Calculated properties

Compound; Case; Functional; Remark; O 1s binding energy shift relative to the O atom bonded to H and O in gas-phase H2O2 [eV]
Si(100)-(2×1):F with F–Si–Si–F dimers; "O atom (in OH; bonded to H, and to Si of the surface; accepting an H bond from O) of reacted H2O2 (split into 2 × OH (on Si)), θ = 0.85 nm⁻²"; PBEsol ΔSCF on r2SCAN+rVV10 geometries; "not checked against measurements; other products may be lower"; -1.78